crystal, symmetry, method, remark, net spin moment [μB/atom]
TbBiTe3 (terbium bismuth telluride), "R3m, No. 160", r2SCAN+D4, 4f moments left out, 0.00